Calculated properties

Task: estimate the r2SCAN+rVV10 result for HfO2, tetragonal, S.G. P42/nmc, cation sites 3.12% Sr and 6.25% Nb (fully relaxed Hf29Nb2SrO64 supercell, one special quasi-random structure) (remark: the tetragonal cell is distorted, and is tetragonal only on average).
Answer: average dynamical charge of Nb, Born (transverse) 6.27 e, average dynamical charge of Hf, Born (transverse) 5.28 e, average dynamical charge of Sr, Born (transverse) 2.58 e and average dynamical charge of O, Born (transverse) -2.63 e